Formula & Space group & Theory & Remark & Bulk modulus K [GPa] \\
\hline
Cl4 F4 K3 Rb1 & Amm2 & PET-MAD-S 1.6 (machine-learned potential) & - & 24 \\
CuZrMg$_{2}$ & P4/mmm & PBEsol & - & 72 \\
MgSc2Pt2 & Immm & PBEsol & - & 120 \\
TiSiO4 & I-4m2 & PBEsol & - & 218 \\
Y2SnN2 & I4/mmm & PBEsol & - & 104 \\
GaInTeS$_{5}$ & P1 & PBEsol & doubtful: it relaxed to a cell whose proportions differ from the given one's by over 8% & 15 \\
MgBe$_{3}$S$_{3}$Se & P3m1 & BLYP+U & - & 70 \\
Hf2PdIn & P4/mmm & HISS & - & 124 \\